Calculated properties

dissociation of BN(C(CH3)(NCH3))(CH3)* into Me-amd* and B* on the Ni(111) surface, Me-amd: N,N'-dimethylacetamidinate by optB88-vdW//rev-vdW-DF2 (remark: not checked against measurements) -> ΔEr (each adsorbed species calculated separately) 1.31 eV
Si (silicon), (N(i) + Sn(Si)) complex, charge 0, spin 1/2, about Cs symmetry, nucleus: N with 3 Si at 1.73 to 1.76 Å, part of the defect, 1.73 Å from the atom with the most spin by DD-PBE0 on HSE06 geometries (remark: sensitive to the k-mesh) -> a_iso(¹⁴N) 0.66 MHz, ¹⁴N anisotropic hyperfine constant b (A∥ = a + 2b) 0.48 MHz, ¹⁴N nuclear quadrupole coupling constant -2.34 MHz, net unpaired spin inside the atomic Voronoi polyhedron 0.009 electrons
GaP (gallium(III) phosphide), point defect Vac(P), charge +2, spin 1/2, about C3v symmetry, nucleus: Ga with 4 P at 2.35 to 2.40 Å, 3.66 Å from the atom with the most spin, mean of 6 alike by HSE06 (remark: this charge is never the stable one; the isotropic part lacks core polarization) -> smallest-magnitude principal value of the ⁶⁹Ga hyperfine tensor 21.6 MHz, middle principal value of A(⁶⁹Ga) by magnitude 22.1 MHz, gallium-69 hyperfine parameter along the principal axis of strongest coupling 26.2 MHz
H transfer to the surface (SiH3Cl* → SiH2Cl* + H*) on the Si-terminated (112) slab of tetragonal MoSi2 with a preadsorbed F layer of 14.5 atoms nm⁻², 1.24 nm² cell by r2SCAN+rVV10//rev-vdW-DF2 (remark: not checked against measurements; the surface itself rearranges; the layer rearranges into a higher form than its reference, and a lower one may exist; the layer has a lower arrangement that the search missed; may include a further rebuilding of the surface) -> ΔEr (each adsorbed species calculated separately) -0.13 eV
SiC (silicon carbide) (space group No. 186), B on Si's site at the triple Shockley stacking fault (5,3) on (0001), 4H polytype, Zhdanov numbers counted towards the Si face, charge -1 by r2SCAN (VASP) (remark: not checked against measurements; uncertain by about 0.01 eV from the potential step across the fault) -> segregation energy (on the site nearest the fault plane, negative if bound, from the bulk's hexagonal site, from the side of the polar fault on which the guest's energy is lower) 0.110 eV, segregation energy (on the lowest site near the fault, negative if bound, from the bulk's hexagonal site, from the side of the polar fault on which the guest's energy is lower) 0.067 eV
Ta(NtBu)(NEt2)3 adsorbed on TiN(111), with a full layer of NH in the places of the next N, coverage 0.68 per nm², intact by r2SCAN+rVV10 (remark: an idealized termination) -> E_def(surface) 0.02 eV, adsorbate strain energy (distortion/interaction analysis) 0.05 eV, interaction energy (E_int) of the distorted fragments, adsorbate and surface -1.19 eV, ΔEc,nl on adsorption (nonlocal dispersion term) -0.98 eV
gaseous Fe(CO)(NO)2, name: carbonyldinitrosyliron by r2SCAN-D4//ωB97X-D3(BJ) (remark: not checked against measurements) -> VIE 8.03 eV, AIE 7.79 eV, electron affinity at the fixed neutral geometry 1.55 eV, adiabatic electron affinity 1.76 eV, anion VDE 1.75 eV
Na-substituted SrTiO3 perovskite (2 Na replacing Sr, 1 O vacancy, 4-f.u. cell), lowest arrangement found, stress-free, space group Cm by GGA-PBEsol (remark: not checked against measurements) -> calculated energy gap 2.52 eV
free-standing (001) slab of tetragonal (P42/nmc) ZrO2 with 7 cation layers, indexed on a 3.6 × 3.6 × 5.2 Å cell, bare by one-shot HSE06 on r2SCAN+rVV10 orbitals and geometries (remark: not checked against measurements; the k-mesh can miss a band edge) -> E_vac − E_VBM averaged over both surfaces 8.37 eV, electron affinity referenced to the mean vacuum level of the two surfaces 3.25 eV, calculated energy gap (counting any surface states) 5.12 eV
SiO2 (silicon dioxide) (space group No. 152), α-quartz structure, in uniaxial strain normal to (11-20), lateral lattice held by HSE06 on r2SCAN geometries (remark: on a coarse k-mesh that may miss the band edges) -> Eg at the highest stress reached with r2SCAN 4.38 eV
BHF* dissociation to BF* + H* at the (110) surface of molybdenum by RPBE//rev-vdW-DF2 (remark: not checked against measurements) -> ΔEr (each adsorbed species calculated separately) -0.24 eV
gaseous Si(tBu)F3, name: (tert-butyl)trifluorosilane by ωB97M-V//ωB97X-D3(BJ) (remark: the ion is at best metastable; a dipole-bound anion wouldn't show in this basis) -> adiabatic electron affinity -0.87 eV